[DFT-r2SCAN] Pt3ZnB in R-3m, #166: boron electric field gradient (V_zz) = -0.37 ×10²¹ V/m², magnitude of C_Q(B) = 0.365 MHz, highest-frequency B NQR line = 0.182 MHz
[DFT-r2SCAN] Ir2PdZn9 in P4/mmm, #123: iridium electric field gradient (V_zz) = -2.20 ×10²¹ V/m², quadrupole asymmetry parameter for iridium = 0.00, magnitude of C_Q(Ir) = 43.4 MHz, highest-frequency Ir NQR line = 21.7 MHz